First-principles data

Within r2SCAN, Sn₂GeTe₃ (Pnma) is found to have a net magnetic moment μ of 0.0 μB per atom.
CuAgP₄ (P2₁/c) (temperature: 600, bands: hse06, carriers: holes, doping: 19) was studied in AMSET without the carriers' screening of phonons (r²SCAN's bands fitted to HSE06's, with spin-orbit coupling), where its μh (AMSET, 600 K) equals 267 cm² V⁻¹ s⁻¹, its second-best-axis μp at 600 K computed with AMSET equals 277 cm² V⁻¹ s⁻¹, its fraction of hole scattering due to polar phonons in the pure crystal at 600 K equals 84 %, its Fröhlich scattering rate for holes in the pristine material at 600 K equals 10.8 per ps, its AMSET-calculated mobility at 600 K for a hole concentration of 10¹⁹ cm⁻³ equals 138 cm² V⁻¹ s⁻¹ and its electrical conductivity σ computed with AMSET for 10¹⁹ cm⁻³ hole doping at 600 K equals 222 S/cm.
Within HSE06, Na₂PbCd₃O₆ (P3₁12) is found to have a net magnetic moment μ of 0.0 μB per atom.
LiMg6CoTa4O18 (P3) was studied in r²SCAN+rVV10, where its atomic volume equals 10 A^3/atom.